Simulation summary

Within r2SCAN+rVV10, TlH3Br4 (R-3c) is found to have a net magnetic moment μ of 0.00 Bohr magnetons per atom.

Within r2SCAN+rVV10, RuRhInSb4 (Cc, no. 9) is found to have a crystal density of 8.17 g/cm³, an energy above the convex hull of competing phases of 63 meV atom⁻¹ and an atomization energy per atom of 4.07 eV/atom.